{"formula": "Na3Tm2BiS6", "sg": "C2/m", "xc": "r2SCAN meta-GGA", "hole eff. mass (a direction) [m0]": 0.93, "effective hole mass parallel to b [m0]": 1.2, "effective hole mass along the ab-plane normal [m0]": 7.3}
{"formula": "RuTbSi", "sg": "Pnma, #62", "xc": "r2SCAN meta-GGA", "mean atomic volume [A^3/atom]": 17.9}
{"formula": "CoSr2Ge2", "sg": "C2/m, #12", "xc": "r2SCAN meta-GGA", "ρλ product along the least favorable axis [×10⁻¹⁶ Ω m²]": 83.4}
{"formula": "BaAg2CrS4", "sg": "I-42m", "xc": "r2SCAN meta-GGA", "antiferromagnetic transition temperature [K]": 21, "mean-field ordering temperature [K]": 28, "Θ_CW [K]": -22, "magnon bandwidth [meV]": 7.8, "maximum magnon velocity [km s⁻¹]": 4.0}
{"formula": "Pb2KRbAs2", "sg": "P3m1, #156", "xc": "r2SCAN shifted to the HSE06 gap + SOC", "theoretical absorption onset relative to the band gap [eV]": 0.07, "photon energy hν at the 10 per micron onset of direct absorption [eV]": 1.53, "α_direct at λ = 589 nm [per μm]": 25, "ideal solar cell efficiency for a 0.5 μm thick absorber with direct absorption only [%]": 11.1}
{"formula": "Er4Si2O7S3", "sg": "I41/amd", "expt.": "density = 6.813 g/cm³ (tetragonal, from X-ray lattice parameters)", "xc": "r2SCAN meta-GGA", "density [g/cc]": 6.88}
{"formula": "Ag2KF3", "sg": "Cmc21, #36", "xc": "r2SCAN meta-GGA", "mean atomic volume [A^3/atom]": 15.8}
{"formula": "AuCsBr6", "sg": "P-1, #2", "xc": "r2SCAN+rVV10", "m_h* (12° from b) [m0]": 1.4, "m_h* at 22° from [101] [m0]": 3.7, "m_h* at 26° from [10−1] [m0]": 6.4}